First-principles data

transition-state theory on optB88-vdW//r2SCAN+rVV10 (no better than guessing on published processes) gives the initial uptake of MoCl5 after the inhibitor 3-hexyne (100 Pa; a layer with a one-molecule gap in each cell wherever it stays) on clean Co(0001) compared with amorphous SiO2 with an OH density of 4.1 nm⁻² (P_prec = 10 Pa) (remark: r2SCAN+rVV10 missed its lab check on sticking probabilities; first steps on ideal surfaces, not a film's selectivity; one patch of a glass that a learned potential made; the limits are for a further step that takes 1 s or no time; the slab has a lower form; this approach missed its lab check on selectivity; uptake on Co(0001) may be too high; uptake on SiO2 may be too low) a lower limit of log10 of the uptake rate on Co(0001) over that on SiO2 (550 °C) of -3.0 and a upper limit of log10 of the uptake rate on Co(0001) over that on SiO2 (550 °C) of 1.0.